interstitial H in amorphous Ga-Zn oxide (Ga:Zn = 2:1), 168-atom sample no. 1
functional: DD-PBE0 + transition-state theory with r2SCAN prefactors
remark: a learned potential made the glass; the activation energy is too high, to judge by measurements
log10 of the defect's diffusivity in cm²/s (charge +1, at 100 °C): -17.5
log10 of the defect's diffusivity in cm²/s (charge +1, at 200 °C): -13.8
log10 of the defect's diffusivity in cm²/s (charge +1, at 300 °C): -11.5
log10 of the defect's diffusivity in cm²/s (charge +1, at 400 °C): -9.9

interstitial H in amorphous InGaZnO4 of low density (5.24 g/cm³), mean over samples
functional: HISS + transition-state theory with r2SCAN prefactors
remark: a learned potential made the glass; the activation energy is too high, to judge by measurements
log10 of the defect's diffusivity in cm²/s (charge +1, at 100 °C): -19.4
log10 of the defect's diffusivity in cm²/s (charge +1, at 200 °C): -15.6
log10 of the defect's diffusivity in cm²/s (charge +1, at 300 °C): -13.1
log10 of the defect's diffusivity in cm²/s (charge +1, at 400 °C): -11.4